DFT (PBEsol) run on Al2Sc (P63/mmc), tantalum at the scandium position, 1 out of 12 finished: density of electronic states g(E) within roughly 0.4 eV on either side of the Fermi level = 0.556 states/eV per atom